compound & symmetry & system & functional & remark & result \\
\hline
perovskite SrHfO3 with 6 Sn for Hf in 8 formula units & - & one quasi-random cell, stress-free, space group P-1, pseudocubic axes a ≤ b ≤ c, single domain at 0 K and fixed strain & r2SCAN+rVV10 with PBEsol's Born charges and ε∞ & this method missed its lab check & average static permittivity ⟨εs⟩ 18.0; a-axis static dielectric constant 18.0; total (electronic + ionic) dielectric constant along b 17.7; static dielectric constant along c 18.3 \\
reaction Ru(CH2CHCHCH2)(PhEt)* → Ru(CH2CHCHCH2)* + PhEt* on Ru(10-15) precovered with 5.9 CO per nm² & - & 1.69 nm² cell, PhEt: ethylbenzene & harmonic transition-state theory on r2SCAN+rVV10//rev-vdW-DF2 & the same calculation in rev-vdW-DF2 missed its lab check on clean surfaces' barriers; any barrier to entering the layer is left out; the saddle is mainly another motion than the bond's breaking; may be too fast, as any rise to the separated fragments isn't counted & log10 of the reactive sticking coefficient at 300 °C, neglecting site blocking by the layer 0.0 \\
ZrO2 & P42/nmc, No. 137 & cleavage fracture on (101) planes, tetragonal structure, cut between atomic planes 1.17 Å apart, with O outermost on both sides & r²SCAN & - & traction at a rigid opening displacement of 1.05 Å 12.6 GPa; traction at a rigid opening displacement of 1.4 Å 7.36 GPa; traction at a rigid opening displacement of 1.9 Å 3.34 GPa; traction at a rigid opening displacement of 2.6 Å 1.14 GPa; traction at a rigid opening displacement of 3.6 Å 0.26 GPa \\
the reaction SiH3F* → SiH2F* + H* on Si-terminated HfSi(210) (axes b < c < a) & - & - & harmonic transition-state theory on r2SCAN+rVV10//rev-vdW-DF2 & the same calculation in rev-vdW-DF2 missed its lab check on barriers & log10(k1/s⁻¹), forward step, T = 200 °C 10.5; log10(k1/s⁻¹), forward step, T = 300 °C 11.0; log10(k1/s⁻¹), forward step, T = 400 °C 11.4; common logarithm of the rate constant of the back reaction in s⁻¹ per site, at 300 °C and unit coverages 12.0; log10 of the reaction probability per gas-surface collision at 300 °C 0.0 \\
MgO & - & S dopant on an O site, charge +3, spin 1/2, about C1 symmetry & DD-PBE0 on HSE06 geometries & this charge is never the stable one & integrated spin density summed over all Mg sites 0.02 electrons; integrated spin density summed over all O sites 0.59 electrons; integrated spin density summed over all S sites 0.39 electrons \\
β-Si3N4(0001) with 6.0 OH and 6.0 NH per nm² & - & band of the N-H stretch of weakly hydrogen-bonded NH bonded to two Si (one mode per cell) at the reacting site after the step O-H* + HfCl4 → O-HfCl3* + HCl, 1.5 nm² cell & HSE06-D3(BJ) & such values missed their lab check in r2SCAN+rVV10; the product may have lower forms & harmonic normal-mode frequency 3538 cm^-1 \\
vacuum-separated Hf0.5Zr0.5O2 (001) slab containing 4 cation planes and constructed from the non-centrosymmetric orthorhombic structure (space group Pca2_1) & - & polar axis c, Hf and Zr in alternate planes, with 2 H2O taken up on each face per 26 Å² cell & HSE06 on r2SCAN+rVV10 geometries & not checked against measurements; it may have no barrier to the lower form; sensitive to the arrangement of H; only metastable; the k-mesh can miss a band edge & ionization energy (IE) of the surface toward which the polarization points 5.18 eV; IP (P⁻ surface) 5.84 eV; electron affinity of the positive polar surface 0.71 eV; depth of the conduction band minimum below the vacuum level of the negative polar face 1.37 eV; calculated band gap (counting any surface states) 4.5 eV \\
C & Fd-3m, No. 227 & O on a lattice site, net spin 1 μB at charge +1 and 0 μB at charge 0 & HISS & the spin is unsure; may be a broken-symmetry spin state; the carrier changes its orbital on the way; from an extrapolated curve; such barriers missed their lab check, and real ones can be far lower & classical electron capture barrier at charge +1 from the configuration coordinate diagram 1.59 eV \\